Simulation summary

At the ωB97X-D3(BJ) level, gaseous Ni(OH)(Me-amd)⁺ (quartet, cation of: (N,N'-dimethylacetamidinato)(hydroxo)nickel) (remark: a ground state's spin is unsure) shows a distance between the nickel and oxygen atoms of 1.707 Å, a centre-to-ligand Ni–N distance of 2.022 Å, a θ_N-Ni-N of 65 deg, a smallest N–Ni–O bond angle of 143 deg and a maximum N-Ni-O angle of 147 deg.
According to ωB97X-D3(BJ), the gas-phase ligand exchange Ni(acac)2 + AlH3 → NiH(acac) + AlH2(acac) (acac: acetylacetonate) (remark: a ground state's spin is unsure) has a length of the reacting Ni–O bond in the first reactant of 1.93 Å, a Mayer bond order in reactant 1 of the Ni–O bond involved in the reaction of 1.03 and a Hirshfeld partial charge on the Ni atom of the first reactant of 0.42 e.
According to ωB97X-D3(BJ), gaseous NiOI⁺ (singlet, rearranged, cation of: iodooxonickel) (remark: lacks the spin-orbit correction) has a distance between the nickel and oxygen atoms of 1.761 Å, a distance between the nickel and iodine atoms of 2.532 Å and an angle between the Ni–I and Ni–O bonds of 50 deg.
At the ωB97X-D3(BJ) level, gaseous Ni(OMe)2⁻ (doublet, anion of: dimethoxonickel) shows a centre-to-ligand Ni–O distance of 1.825 Å and a θ_O-Ni-O of 180 deg.
At the PBE0-D3(BJ) level, gaseous Ni(dmae)2 (dmae: 2-dimethylaminoethoxo) (remark: a ground state's spin is unsure) shows a r(Ni-O) between the central atom and the ligand of 1.837 Å, a r(Ni-N) between the central atom and the ligand of 1.954 Å, an IAO atomic charge at the Ni center of 0.96 e and a Bader partial charge on the Ni centre of 1.00 e.
According to ωB97X-V, the transition state of the gas-phase protolysis Ni(acac)2 + N2H4 → Ni(NH2NH)(acac) + Hacac (singlet path, step 2 of 2; Hacac: acetylacetone (enol), acac: acetylacetonate) (remark: spin-contaminated) has a Ni-O internuclear distance for the bond broken in going from reactants to products of 3.68 Å, a nickel-oxygen bond order from Mayer analysis for the bond that the reaction breaks of 0.00, a H-N internuclear distance for the bond broken in going from reactants to products of 1.25 Å, a hydrogen-nitrogen bond order from Mayer analysis for the bond that the reaction breaks of 0.52, a r(Ni–N) for the bond made in the reaction of 1.85 Å and a bond order (Mayer) of the Ni–N bond formed on going from reactants to products of 1.34.
At the ωB97X-D3(BJ) level, gaseous Ni(dmamp)2 (name: bis(1-dimethylamino-2-methyl-2-propoxo)nickel) shows a centre-to-ligand Ni–O distance of 1.840 Å, a centre-to-ligand Ni–N distance of 1.950 Å, a θ_N-Ni-N of 180 deg, a smallest N–Ni–O bond angle of 88 deg, a maximum N-Ni-O angle of 92 deg and a θ_O-Ni-O of 177 deg.
According to ωB97X-D3(BJ), the gas-phase silylation Ni(acac)2 + Si2H6 → Ni(SiH3)(acac) + SiH3OC(CH3)(CHC(CH3)(O)) (acac: acetylacetonate) (remark: a ground state's spin is unsure) has a length of the reacting Ni–O bond in the first reactant of 1.93 Å, a Mayer bond order in reactant 1 of the Ni–O bond involved in the reaction of 1.03 and a Hirshfeld partial charge on the Ni atom of the first reactant of 0.42 e.